DFT-r2SCAN gives orthorhombic BaRh2Zn3 in Cmcm, no. 63 an optical dielectric constant (real part, 633 nm) of -5.9 and an ε″(633 nm) of 17.
DFT-r2SCAN gives tetragonal RhPtCu6 in P4/mmm, no. 123 an optical dielectric constant (real part, 633 nm) of -10 and an ε″(633 nm) of 19.
DFT-r2SCAN predicts that tetragonal Pd12SiBi3 in P4/mmm, no. 123 has an optical dielectric constant (real part, 633 nm) of -5.4 and an ε″(633 nm) of 37.
DFT-r2SCAN gives SrLaIr2Ga2 in P-3m1 an optical dielectric constant (real part, 633 nm) of -2.6 and an ε″(633 nm) of 19.
r²SCAN+U predicts that tetragonal Sr2NiRuO6 in I4/m, no. 87 has an optical dielectric constant (real part, 633 nm) of 11 and an ε″(633 nm) of 3.8.
DFT-r2SCAN predicts that rhombohedral Y8CTe4S3 in R-3m, no. 166 has an optical dielectric constant (real part, 633 nm) of 4.3 and an ε″(633 nm) of 8.8.
DFT-r2SCAN predicts that Sc2ZrGa9 in P4/mmm has an optical dielectric constant (real part, 633 nm) of -3.3 and an ε″(633 nm) of 32.
DFT-r2SCAN gives monoclinic Ca2AuGe2 in C2/m, no. 12 an optical dielectric constant (real part, 633 nm) of 9.9 and an ε″(633 nm) of 15.
DFT-r2SCAN gives hexagonal YRh2Cu3 in P6/mmm, no. 191 an optical dielectric constant (real part, 633 nm) of -4.4 and an ε″(633 nm) of 21.
DFT-r2SCAN gives tetragonal Ba2Au3Ga4Si in P-4m2, no. 115 an optical dielectric constant (real part, 633 nm) of -6.7 and an ε″(633 nm) of 18.
DFT-r2SCAN predicts that orthorhombic ScPdAu in Cmcm, no. 63 has an optical dielectric constant (real part, 633 nm) of -2.0 and an ε″(633 nm) of 10.
DFT-r2SCAN predicts that tetragonal Ca2TiRh5Si2 in P4/mbm, no. 127 has an optical dielectric constant (real part, 633 nm) of 3.2 and an ε″(633 nm) of 17.
DFT-r2SCAN predicts that ErGa6 in P4/nbm has an optical dielectric constant (real part, 633 nm) of -2.1 and an ε″(633 nm) of 38.
DFT-r2SCAN gives hexagonal MgGa2P2 in P6_3/mmc, no. 194 an optical dielectric constant (real part, 633 nm) of 16 and an ε″(633 nm) of 1.3.
DFT-r2SCAN gives monoclinic MgRh4Ir3 in C2/m, no. 12 an optical dielectric constant (real part, 633 nm) of -28 and an ε″(633 nm) of 32.
DFT-r2SCAN predicts that hexagonal ScRuSb in P-62m, no. 189 has an optical dielectric constant (real part, 633 nm) of 11 and an ε″(633 nm) of 17.